Simulation summary

PBEsol on r2SCAN+rVV10 geometries run on free-standing (110) slab of tetragonal (P42/nmc) ZrO2 with 8 cation layers, indexed on a 3.6 × 3.6 × 5.2 Å cell, bare (remark: not checked against measurements) finished: total energy of the corresponding bulk phase relative to the bulk m-phase (P21/c) = 78.7 meV per cation
r2SCAN on r2SCAN+rVV10 geometries run on free-standing (111) slab of nonpolar orthorhombic (Pbcn) HfO2 with 3 cation layers, indexed on a 4.9 × 5.7 × 5.2 Å cell, bare (remark: not checked against measurements) finished: total energy of the corresponding bulk phase relative to the bulk m-phase (P21/c) = 92.7 meV per cation
r2SCAN on r2SCAN+rVV10 geometries run on free-standing (110) slab of tetragonal (P42/nmc) Hf0.5Zr0.5O2 with 4 cation layers, indexed on a 3.6 × 3.6 × 5.2 Å cell, Hf and Zr in alternate planes, with 2 × (O replaced by 2 F) on each face per 26 Å² cell (remark: not checked against measurements) finished: total energy of the corresponding bulk phase relative to the bulk m-phase (P21/c) = 114.1 meV per cation